Formula & Space group & Theory & Mean distance d$_{avg}$ of the 4 nearest atoms from the Y site [Å] \\
\hline
Ga$_3$YN$_4$ & #8 & r²SCAN & 2.179 \\
In$_4$GaYN$_6$ & #8 & r²SCAN & 2.244 \\
YGaAl$_2$N$_4$ & #8 & PBEsol & 2.161 \\
YAl$_3$B$_2$N$_6$ & #8 & rev-vdW-DF2 & 2.256 \\
Y4GaAlSb6 & Pm & r²SCAN & 3.084 \\
YAlGa2N4 & Pm & PBE & 2.209 \\
Na5YSe2S2 & P21 & PBEsol & 2.641 \\
YAl$_3$O$_6$ & #12 & PBE & 2.232 \\
InYAl$_2$N$_4$ & #6 & PBE & 2.242 \\
Mg$_2$YVO$_6$ & #9 & PBE & 2.167 \\